r²SCAN+rVV10 gives a Pt(111)/Li2O(110) stack an equilibrium interface separation deq of 2.30 angstrom.